Compound  Case  Theory  Remark  Surface energy [J/m²]
B20 manganese monogermanide  (001) facet, film thickness 4.7 Å  LDA  doubtful: it includes the strain energy of another functional's geometry  1.77